Computed values

Task: estimate the RPBE result for the asymmetric 46.4° grain boundary (12 -11 5)/(16 -3 -5) (Σ29) in fcc Cu (remark: not checked against measurements).
Answer: grain boundary energy 0.74 J/m²

Q: What does DFT-r2SCAN give for the (1 1 -2 10) symmetric tilt boundary about the [1-100] axis in hexagonal close-packed Ru (remark: this method missed its lab check)?
A: The grain boundary energy is 2.093 J/m² and the excess volume per area is 0.26 Å.

Task: estimate the DFT-r2SCAN result for the Σ73 (11 -3 4)[11-2] symmetric tilt grain boundary in bcc Ta (remark: this method missed its lab check; a lower structure may exist; may depend on the cell's size).
Answer: grain boundary energy 1.358 J/m² and excess volume per area 0.18 Å

Q: What does DFT-r2SCAN give for the asymmetric 43.1° grain boundary (3 -15 5)/(13 -9 3) (Σ37) in fcc Rh (remark: not checked against measurements)?
A: The grain boundary energy is 1.62 J/m².